formula  symmetry  case  method  remark  result
KAlBiH  P3m1, trigonal  -  DFT-HSE06  -  calculated smallest direct gap 1.318 eV; hole mass (harmonic mean over directions) 0.146 m_e
C₁₀H₉IN₂O  P-1, triclinic  -  optB88-vdW  -  calculated smallest direct gap 2.963 eV
Rb₃SbF₆  R3, rhombohedral  -  DSH  -  calculated smallest direct gap 8.318 eV
Hg₂Mg₃S₄Se  R3m, rhombohedral  +1.5% shear strain between [11-20] and [0001]  WC  -  calculated smallest direct gap 0.680 eV
PbZn₅Se₆  P3m1, trigonal  on the lattice of PbZn5S6  HSE06@PBE  -  calculated smallest direct gap 1.662 eV
Rb₂Na₂Pb₄SbAs₃  Cm, monoclinic  +1% biaxial strain in the (001) plane  DFT-HSE06  -  calculated smallest direct gap 0.924 eV; hole mass (harmonic mean over directions) 0.387 m_e; energy relative to the unstrained cell 0.895 meV/atom; mean in-plane stress, positive in tension 0.420 GPa
In₃Ga₂P₄As  I-4m2, tetragonal  -  DFT (LDA)  -  calculated smallest direct gap 0.351 eV
ordered In₀.₅Al₀.₅Te  Cm, monoclinic  -  DFT-HSE06  -  calculated smallest direct gap 1.004 eV
Na2ScSbSe2S2  P2/m  -  DFT-PBEsol  -  calculated smallest direct gap 1.373 eV
Cs2NaBi  P63/mmc  -  DFT (LDA)  doubtful: the gap is so narrow that the bands may be crossed or inverted  calculated smallest direct gap 0.032 eV
Zn₅HgSe₃Te₃  P3m1, trigonal  at 1 GPa  GLLB-SC  -  calculated smallest direct gap 0.830 eV
Cs2RbKCd4Sb4  C2/m  at 6 GPa  PBE0  doubtful: the cell's symmetry or starting geometry may have kept it from a lower structure  calculated smallest direct gap 1.334 eV